Task: estimate the DFT (PBEsol) result for Al5P2AsN2 (I-4m2, #119) (at 1.5 GPa) (remark: doubtful: two programs disagree under PBEsol).
Answer: optical anisotropy Δn (n_e − n_o) 0.070

Task: estimate the HSE06 hybrid DFT result for ordered Mg0.5Cd0.5O (I-42d, #122) (at 12 GPa).
Answer: theoretical energy gap 2.97 eV

Q: What does TM give for Al2Ta3Si4 (C2, #5)?
A: The average DOS within approximately ±0.2 eV of the Fermi level is 0.198 states/eV per atom.

Q: What does HSE06 hybrid DFT give for ordered In0.2Ga0.8P0.4As0.6 (R3m, #160) (at 1 GPa) (remark: without LO-TO splitting)?
A: The highest Γ-point phonon frequency is 383 cm⁻¹.

Task: estimate the DFT-LDA result for HfSr2S4 (Pbam, #55).
Answer: reciprocal of the direction-averaged inverse hole effective mass 0.584 m₀

Task: estimate the r2SCAN meta-GGA result for HgP2 (C2/m, #12).
Answer: mean atomic volume 23.4 Å3/atom

Q: What does r2SCAN meta-GGA give for PdNiCo4Y6 (I4/mmm, #139) (+1.2% uniaxial strain along [100]) (remark: without LO-TO splitting)?
A: The highest Γ-point phonon frequency is 192 cm⁻¹.

Task: estimate the r2SCAN meta-GGA result for SnSrF6 (Fm-3m, #225).
Answer: formation energy -3.32 eV per atom

Task: estimate the r2SCAN meta-GGA result for ordered Sr0.5Ca0.5S0.5Se0.5 (R3m, #160).
Answer: mean atomic volume 26.9 Å3/atom

Task: estimate the rev-vdW-DF2 result for Ag3RuY4 (P4/mmm, #123).
Answer: theoretical energy gap 0.00 eV

Q: What does r2SCAN meta-GGA give for ordered RbMg0.5Cd0.5F3 (Fm-3m, #225)?
A: The lowest zone-center optical phonon frequency (negative if imaginary) is 86.76 cm⁻¹, the mean κ_lat (T = 300 K) is 2.535 W/(m·K) and the mean phonon thermal conductivity κ_ph at 300 K, excluding phonon-isotope scattering is 2.550 W/(m·K).

Task: estimate the DFT (PBEsol) result for AgPdZn3 (C2/c, #15) (at 7.5 GPa).
Answer: average DOS within approximately ±0.2 eV of the Fermi level 0.272 states/eV per atom

Task: estimate the WC result for Au2LaSrP2 (P-3m1, #164) (on the lattice of SrLaPt2P2).
Answer: average DOS within approximately ±0.2 eV of the Fermi level 0.364 states/eV per atom

Q: What does r2SCAN meta-GGA give for Co2ZrLaSi2 (P-3m1, #164)?
A: The average DOS within approximately ±0.2 eV of the Fermi level is 0.727 states/eV per atom.

Q: What does HSE06 hybrid DFT give for In3Zn3Ag3TiZr2 (Cmm2, #35)?
A: The formation energy is -0.19 eV per atom.

Q: What does HSE06 hybrid DFT give for CuNb7 (P4/mmm, #123) (on the lattice of Nb7Au)?
A: The average DOS within approximately ±0.2 eV of the Fermi level is 0.726 states/eV per atom.

Task: estimate the optB88-vdW result for WTiCAs (P-6m2, #187).
Answer: formation energy -0.52 eV per atom

Q: What does DFT (PBEsol) give for Na2MgZrSe4 (P2/m) (+1% biaxial strain in the (010) plane)?
A: The mean atomic volume is 23.0 Å3/atom.

Task: estimate the HSE06 hybrid DFT result for Cu3Au-type Ir3Nb (+2% uniaxial strain along [110]).
Answer: average DOS within approximately ±0.2 eV of the Fermi level 0.243 states/eV per atom, mean magnitude of the group velocity on the Fermi surface 8.076 10⁵ m/s, strain energy 10.48 meV per atom and uniaxial tensile stress (negative in compression) 11.12 GPa

Task: estimate the DFT-LDA result for ordered BaMg0.5Cd1.5Ge2 (C222, #21).
Answer: formation energy -0.44 eV per atom

Task: estimate the r2SCAN meta-GGA result for bismuth tantalate (C2/c, #15).
Answer: formation energy -2.38 eV per atom

Task: estimate the B1WC result for Cu2ZnSnS4 (I-4) (-4.5% uniaxial strain along [001], other dimensions held).
Answer: theoretical energy gap 1.28 eV

Task: estimate the TASK result for Rb3FrI4 (Cmmm, #65).
Answer: CBM effective mass 0.38 m₀

Task: estimate the HSE06 hybrid DFT result for GaAlIn2PAs3 (Pmm2).
Answer: theoretical energy gap 1.24 eV